First-principles data

Compound & Symmetry & System & Functional & Result \\
\hline
ZnSiO3 & Pnma, #62 & - & DFT-PBEsol & lowest optical phonon at the zone centre (negative if imaginary) 140.2 cm⁻¹ \\
ordered Ta0.2Nb0.8P & C2/m, #12 & - & DFT-PBE & energy of formation -0.63 eV/atom \\
ScLuO3 & R32 & - & DFT-PBE & density 6.854 g/cm³; mean distance to the nearest neighbour 2.144 Å; lattice constant a 5.537 Å; lattice constant c 14.67 Å; mean distance from the Sc site to its 6 nearest neighbours 2.163 Å \\
PtGe3Se3Te & P4/mmm, #123 & -1% uniaxial strain along [110] & DFT (LDA) & computed band gap 0.00 eV \\